[DFT (PBEsol)] AlB2-type CaSi2 (P6/mmm): density of states within about 0.4 eV of the Fermi level = 0.491 states/eV per atom, Drude plasma energy (mean over directions) = 6.157 eV, Drude plasma energy (in the basal plane) = 7.025 eV, resistivity times mean free path, ρλ (mean over directions) = 9.792 10⁻¹⁶ Ω m², resistivity times mean free path, ρλ (in the basal plane) = 7.593 10⁻¹⁶ Ω m²
[r²SCAN+rVV10] HgGeTe (P3m1): density of states within about 0.4 eV of the Fermi level = 0.175 states/eV per atom
[rev-vdW-DF2] ZrSn3Se8 (P2/m): density of states within about 0.4 eV of the Fermi level = 0.348 states/eV per atom
[optB88-vdW] AuSe (C2/m): density of states within about 0.4 eV of the Fermi level = 0.147 states/eV per atom
[r²SCAN+D3(BJ)-ATM] Ti4NbWAl6 (C2/m): density of states within about 0.4 eV of the Fermi level = 0.625 states/eV per atom
[DFT (r2SCAN)] Ta5MoN6 (P-6) (remark: doubtful): density of states within about 0.4 eV of the Fermi level = 0.275 states/eV per atom
[DFT (PBEsol)] Gd3GaC (Pm-3m): density of states within about 0.4 eV of the Fermi level = 0.594 states/eV per atom, spin polarisation near the Fermi level = -15.49 %, highest zone-centre vibration of the computed cell = 473.4 cm⁻¹, largest spin moment on one atom = 6.914 μB
[TPSS] HfTi4VN6 (P3m1): density of states within about 0.4 eV of the Fermi level = 0.487 states/eV per atom
[DFT (r2SCAN)] ZrAl2B6 (R-3m): density of states within about 0.4 eV of the Fermi level = 0.194 states/eV per atom, shear modulus (Hill average) = 127.3 GPa, Young's modulus (Hill average) = 315.4 GPa, highest zone-centre vibration of the computed cell = 956.0 cm⁻¹, energy of mixing from ZrB2 and AlB2 in the P6/mmm structure = 104.1 meV/atom, Poisson's ratio (Hill average) = 0.239
[DFT (r2SCAN)] NbZnPt2 (P4/mmm): density of states within about 0.4 eV of the Fermi level = 0.795 states/eV per atom, highest zone-centre vibration of the computed cell = 232.9 cm⁻¹, energy of mixing from NbPt and ZnPt in the P4/mmm structure = 263.4 meV/atom
[DFT (PBEsol)] TaV5Sn6 (Immm): density of states within about 0.4 eV of the Fermi level = 0.745 states/eV per atom, shear modulus (Hill average) = 72.50 GPa, Young's modulus (Hill average) = 182.0 GPa, highest zone-centre vibration of the computed cell = 305.0 cm⁻¹, energy of mixing from VSn and TaSn in the P6/mmm structure = 14.36 meV/atom, Poisson's ratio (Hill average) = 0.255
[DFT (PBEsol)] ZrScRh10 (C2/m), uniaxial [100] strain of -2.25%, laterally clamped: density of states within about 0.4 eV of the Fermi level = 1.091 states/eV per atom, energy relative to the unstrained cell = 8.360 meV/atom, uniaxial stress, positive in tension = -8.653 GPa
[hybrid DFT (HSE06)] CaZn2AlGa (F222): density of states within about 0.4 eV of the Fermi level = 0.301 states/eV per atom, highest zone-centre vibration of the computed cell = 261.9 cm⁻¹, energy of mixing from CaZn2Al2 and CaZn2Ga2 in the I4/mmm structure = -2.150 meV/atom
[hybrid DFT (HSE06)] Pd3InSn2 (Cmmm): density of states within about 0.4 eV of the Fermi level = 0.241 states/eV per atom
[WC] V3Zn6Al2Ga (C2/m), pressurized to 8 GPa: density of states within about 0.4 eV of the Fermi level = 0.378 states/eV per atom
[AM05] ScTe2 (C2/m): density of states within about 0.4 eV of the Fermi level = 0.364 states/eV per atom